Within RPBE, zinc diffusion along the Σ11 (113)[11̄0] symmetric tilt grain boundary in face-centered cubic rhodium (remark: the same calculation in r2SCAN missed its lab check) is found to have an excess energy of Zn on a substitutional site over the most favorable Zn configuration there of 0.00 eV and a relative energy of the substitutional Zn–vacancy pair on Rh sites, referenced to the most stable Zn state there of 1.27 eV.

Within GGA-PBEsol, Zn diffusion along the Σ17 (410)[001] symmetric tilt grain boundary in fcc Cu (remark: the same calculation in r2SCAN missed its lab check) is found to have an excess energy of Zn on a substitutional site over the most favorable Zn configuration there of 0.00 eV, a relative energy of the substitutional Zn–vacancy pair on Cu sites, referenced to the most stable Zn state there of 0.45 eV and an energy penalty for Zn as an interstitial or interstitialcy relative to its most stable state there of 0.34 eV.

grain boundary diffusion of Zn in bcc Mo along the Σ5(210)[001] symmetric tilt boundary was studied in GGA-PBEsol (remark: the same calculation in r2SCAN missed its lab check), where its excess energy of Zn on a substitutional site over the most favorable Zn configuration there equals 0.00 eV, its relative energy of the substitutional Zn–vacancy pair on Mo sites, referenced to the most stable Zn state there equals 0.58 eV and its energy penalty for Zn as an interstitial or interstitialcy relative to its most stable state there equals 1.48 eV.